First-principles data

Ca4CuZn [#123] by r²SCAN => NN Ca–Cu separation 3.09 angstrom, NN Ca–Zn separation 3.14 angstrom
MgFe2PaO6 [#146] by HSE => calculated energy gap 1.8 eV
BaY2Ag3 [#123] by r²SCAN => G 19.9 GPa, Young's modulus 52.9 GPa, transverse contraction ratio 0.33, mass density 6.64 g/cm³, bulk modulus B 51.1 GPa, universal anisotropy factor A_U 0.44
LaIr2B2N [#139] by r²SCAN => G 101 GPa, Young's modulus 265 GPa, transverse contraction ratio 0.32, mass density 12.1 g/cm³, bulk modulus B 240 GPa, universal anisotropy factor A_U 0.36